Compound, System, Method, Remark, Result
defect complex of an oxygen vacancy and an added nitrogen atom near the a-HfO2/a-InGaZn4O7 heterointerface, "in the amorphous HfO2, 0.2 Å away from interface 1", r2SCAN meta-GGA, one site in one model; a metastable level in HSE06; includes a wider rearrangement of the stack; the same calculation in HSE06 missed its lab check, transition level above valence band of amorphous InGaZn4O7 (+4/+3) 0.97 eV; transition level above valence band of amorphous InGaZn4O7 (+3/+2) 0.71 eV
near-interface N_O in an a-Al2O3/a-InGaZn4O7 stack, "0.3 Å deep in the a-Al2O3 layer measured from interface 1, bonded to 1 Al, 1 Ga and 2 Zn", TASK, one site in one model; a metastable level in HSE06; the glass itself may hold the carrier; includes a wider rearrangement of the stack; the same calculation in HSE06 missed its lab check, transition level above valence band of amorphous InGaZn4O7 (0/-1) 0.40 eV